First-principles data

According to LAK on r2SCAN geometries, a Zn atom (bonded to 4 O; 3.41 Å from the defect) at an O vacancy holding one H (charge +1; as H on metal; the missing O was bonded to 1 In and 2 Zn; nearest metals Zn at 1.8 Å, In at 2.2 Å, Zn at 2.3 Å, In at 2.8 Å and Ga at 3.1 Å) in amorphous InGaZnO4 cooled from the melt at 270 K/ps (remark: such values missed their lab check; a learned potential made the glass; includes a lasting rearrangement of the glass) has a ⁶⁷Zn quadrupolar coupling constant C_Q of -23.7 MHz.